| crystal | symmetry | system | method | Te–H–Zn bond angle [deg] |
|---|---|---|---|---|
| ZnTe | F-43m | interstitial H, charge +1, C3v symmetry, atom: the defect's H, with 1 Te and 1 Zn as neighbours | r²SCAN | 179 |